DFT results

## gaseous SeCl4⁺, doublet, in loosely held pieces, cation of: selenium tetrachloride
ωB97X-D3(BJ) results
Hirshfeld atomic charge of Se: 0.57 e
lowest Cl Hirshfeld atomic charge: 0.10 e
maximum Hirshfeld partial charge among the Cl atoms: 0.11 e
Hirshfeld spin density on Se: 0.00
lowest Hirshfeld spin population on a single Cl atom: 0.00
maximum Hirshfeld atomic spin population for Cl: 0.99

## gaseous SeF2, name: selenium difluoride
ωB97X-D3(BJ) results
Hirshfeld atomic charge of Se: 0.32 e
Hirshfeld charge on each F atom: -0.16 e

## gaseous SeI3⁺, singlet, cation of: selenium triiodide
ωB97X-D3(BJ) results
Hirshfeld atomic charge of Se: 0.32 e
Hirshfeld charge on each I atom: 0.23 e

## gaseous Se(OMe)2, name: dimethoxoselenium
ωB97X-D3(BJ) results
Hirshfeld atomic charge of Se: 0.23 e
net charge of each methoxo ligand from Hirshfeld analysis: -0.12 e

## gaseous Se(vinyl)⁻, singlet, anion of: vinylselenium
ωB97X-D3(BJ) results
Hirshfeld atomic charge of Se: -0.63 e
Hirshfeld charge on the vinyl group: -0.37 e

## gaseous SeCl, name: selenium monochloride
ωB97X-D3(BJ) results
Hirshfeld atomic charge of Se: 0.06 e
Hirshfeld atomic charge of Cl: -0.06 e
Hirshfeld spin density on Se: 0.86
Hirshfeld spin density on Cl: 0.14

## gaseous SeHI⁺, doublet, cation of: hydridoiodoselenium
ωB97X-D3(BJ) results
Hirshfeld atomic charge of Se: 0.43 e
Hirshfeld atomic charge of H: 0.12 e
Hirshfeld atomic charge of I: 0.45 e
Hirshfeld spin density on Se: 0.57
Hirshfeld spin density on H: 0.01
Hirshfeld spin density on I: 0.42

## gaseous SeH(OtBu), name: (tert-butoxo)hydridoselenium
ωB97X-D3(BJ) results
Hirshfeld atomic charge of Se: 0.08 e
partial charge (Hirshfeld) of the lone H on central Se: 0.03 e
q$_{Hirshfeld}$(OtBu): -0.11 e

## gaseous Se(OH)(OiPr)⁺, doublet, cation of: hydroxo(isopropoxo)selenium
ωB97X-D3(BJ) results
remark: the ion is at best metastable
Hirshfeld atomic charge of Se: 0.69 e
Hirshfeld charge on the OH ligand: 0.07 e
Hirshfeld charge q(OiPr): 0.24 e
Hirshfeld spin density on Se: 0.65
Hirshfeld spin population of the OH ligand: 0.14
Hirshfeld fragment spin of the propan-2-olato ligand: 0.21

## gaseous Se(NCO)2⁻, doublet, anion of: bis(isocyanato)selenium
ωB97X-D3(BJ) results
Hirshfeld atomic charge of Se: 0.04 e
Hirshfeld charge on each isocyanato ligand: -0.52 e
Hirshfeld spin density on Se: 0.73
Hirshfeld spin population on each isocyanato ligand: 0.14

## gaseous Se(OEt)⁻, singlet, anion of: ethoxoselenium
ωB97X-D3(BJ) results
Hirshfeld atomic charge of Se: -0.61 e
net Hirshfeld charge on the ethoxide ligand: -0.39 e

## gaseous SeH(SiH3), name: hydrido(silyl)selenium
ωB97X-D3(BJ) results
Hirshfeld atomic charge of Se: -0.12 e
partial charge (Hirshfeld) of the lone H on central Se: 0.05 e
silyl Hirshfeld charge: 0.06 e

## gaseous SeCl2, name: selenium dichloride
ωB97X-D3(BJ) results
Hirshfeld atomic charge of Se: 0.16 e
Hirshfeld charge on each Cl atom: -0.08 e

## gaseous SeF5⁺, singlet, cation of: selenium pentafluoride
ωB97X-D3(BJ) results
Hirshfeld atomic charge of Se: 0.99 e
lowest F Hirshfeld atomic charge: -0.03 e
maximum Hirshfeld partial charge among the F atoms: 0.02 e

## gaseous SeH(tBu)⁻, doublet, in loosely held pieces, anion of: (tert-butyl)hydridoselenium
ωB97X-D3(BJ) results
remark: the ion is at best metastable
Hirshfeld atomic charge of Se: -0.78 e
Hirshfeld spin density on Se: 0.01

## gaseous Se(NCO)2⁺, doublet, cation of: bis(isocyanato)selenium
ωB97X-D3(BJ) results
Hirshfeld atomic charge of Se: 0.72 e
least positive Hirshfeld charge on one isocyanato ligand: 0.13 e
most positive Hirshfeld charge on one isocyanato ligand: 0.15 e
Hirshfeld spin density on Se: 0.60
lowest Hirshfeld spin population on one isocyanato ligand: 0.19
highest Hirshfeld spin population on one isocyanato ligand: 0.21

## gaseous SeCl(NMe2)⁺, doublet, cation of: chloro(dimethylamido)selenium
ωB97X-D3(BJ) results
Hirshfeld atomic charge of Se: 0.48 e
Hirshfeld atomic charge of Cl: 0.09 e
Hirshfeld partial charge of the N(CH3)2 ligand: 0.43 e
Hirshfeld spin density on Se: 0.39
Hirshfeld spin density on Cl: 0.06
Hirshfeld spin population of the NMe2 group: 0.55

## gaseous Se(NH2)2⁺, doublet, cation of: diamidoselenium
ωB97X-D3(BJ) results
Hirshfeld atomic charge of Se: 0.58 e
min. Hirshfeld charge, single NH2 ligand: 0.14 e
max. Hirshfeld charge per NH2 ligand: 0.28 e
Hirshfeld spin density on Se: 0.57
Hirshfeld spin population per amido ligand (lowest value): 0.04
maximum Hirshfeld spin population (α − β) of one NH₂ fragment: 0.39

## gaseous SeMe2, name: dimethylselenium
ωB97X-D3(BJ) results
Hirshfeld atomic charge of Se: 0.00 e
Hirshfeld charge per methyl ligand: 0.00 e

## gaseous SeO2Cl2⁺, doublet, cation of: dichlorodioxoselenium
ωB97X-D3(BJ) results
Hirshfeld atomic charge of Se: 0.73 e
lowest O Hirshfeld atomic charge: -0.17 e
maximum Hirshfeld partial charge among the O atoms: 0.03 e
Hirshfeld charge on each Cl atom: 0.21 e
Hirshfeld spin density on Se: 0.02
lowest Hirshfeld spin population on a single O atom: 0.09

## gaseous SeH(SiH3)⁺, doublet, cation of: hydrido(silyl)selenium
ωB97X-D3(BJ) results
Hirshfeld atomic charge of Se: 0.47 e
partial charge (Hirshfeld) of the lone H on central Se: 0.13 e
silyl Hirshfeld charge: 0.41 e
Hirshfeld spin density on Se: 0.91
integrated spin density on the monoatomic H ligand of the central Se (Hirshfeld partitioning): 0.02
net spin on the silyl (SiH₃) ligand in the Hirshfeld scheme: 0.07

## gaseous Se(NH2), name: amidoselenium
ωB97X-D3(BJ) results
Hirshfeld atomic charge of Se: -0.05 e
stockholder (Hirshfeld) charge on the amido ligand: 0.05 e
Hirshfeld spin density on Se: 0.74
spin population of the amido fragment from Hirshfeld analysis: 0.26

## gaseous SeMeBr⁺, doublet, cation of: bromo(methyl)selenium
ωB97X-D3(BJ) results
Hirshfeld atomic charge of Se: 0.53 e
total Hirshfeld charge of the methyl group: 0.22 e
Hirshfeld atomic charge of Br: 0.25 e
Hirshfeld spin density on Se: 0.71
Hirshfeld-partitioned spin population of the methyl fragment: 0.06
Hirshfeld spin density on Br: 0.23

## gaseous Se(iPr)Cl⁻, doublet, anion of: chloro(isopropyl)selenium
ωB97X-D3(BJ) results
Hirshfeld atomic charge of Se: -0.20 e
Hirshfeld partial charge of the i-Pr group: -0.23 e
Hirshfeld atomic charge of Cl: -0.57 e
Hirshfeld spin density on Se: 0.70
Hirshfeld spin population on the isopropyl ligand: 0.05
Hirshfeld spin density on Cl: 0.25

## gaseous Se(vinyl)2⁺, doublet, cation of: divinylselenium
ωB97X-D3(BJ) results
Hirshfeld atomic charge of Se: 0.48 e
Hirshfeld charge on each vinyl ligand: 0.26 e
Hirshfeld spin density on Se: 0.55
Hirshfeld spin population on each vinyl ligand: 0.23

## gaseous SeMe(NHMe)⁺, doublet, cation of: methyl(methylamido)selenium
ωB97X-D3(BJ) results
Hirshfeld atomic charge of Se: 0.47 e
total Hirshfeld charge of the methyl group: 0.18 e
Hirshfeld charge on the methylamido ligand: 0.34 e
Hirshfeld spin density on Se: 0.52
Hirshfeld-partitioned spin population of the methyl fragment: 0.04
Hirshfeld spin population on the methylamido ligand: 0.44

## gaseous SeCl(OiPr)⁺, doublet, cation of: chloro(isopropoxo)selenium
ωB97X-D3(BJ) results
remark: the ion is at best metastable
Hirshfeld atomic charge of Se: 0.64 e
Hirshfeld atomic charge of Cl: 0.12 e
Hirshfeld charge q(OiPr): 0.24 e
Hirshfeld spin density on Se: 0.63
Hirshfeld spin density on Cl: 0.12
Hirshfeld fragment spin of the propan-2-olato ligand: 0.25

## gaseous SeMe(SMe), name: (methanethiolato)(methyl)selenium
ωB97X-D3(BJ) results
Hirshfeld atomic charge of Se: 0.03 e
total Hirshfeld charge of the methyl group: 0.00 e
Hirshfeld charge on the methanethiolato ligand: -0.03 e

## gaseous SeH(vinyl), name: hydrido(vinyl)selenium
ωB97X-D3(BJ) results
Hirshfeld atomic charge of Se: 0.01 e
partial charge (Hirshfeld) of the lone H on central Se: 0.05 e
Hirshfeld charge on the vinyl group: -0.06 e

## gaseous SeH(vinyl)⁺, doublet, cation of: hydrido(vinyl)selenium
ωB97X-D3(BJ) results
Hirshfeld atomic charge of Se: 0.50 e
partial charge (Hirshfeld) of the lone H on central Se: 0.12 e
Hirshfeld charge on the vinyl group: 0.38 e
Hirshfeld spin density on Se: 0.59
integrated spin density on the monoatomic H ligand of the central Se (Hirshfeld partitioning): 0.01
Hirshfeld spin on the vinyl (C2H3) fragment: 0.39

## gaseous Se(NH2)2, name: diamidoselenium
ωB97X-D3(BJ) results
Hirshfeld atomic charge of Se: 0.12 e
charge on each amido ligand (Hirshfeld): -0.06 e

## gaseous SeMe(iPr)⁺, doublet, cation of: isopropyl(methyl)selenium
ωB97X-D3(BJ) results
Hirshfeld atomic charge of Se: 0.52 e
total Hirshfeld charge of the methyl group: 0.20 e
Hirshfeld partial charge of the i-Pr group: 0.28 e
Hirshfeld spin density on Se: 0.85
Hirshfeld-partitioned spin population of the methyl fragment: 0.08
Hirshfeld spin population on the isopropyl ligand: 0.07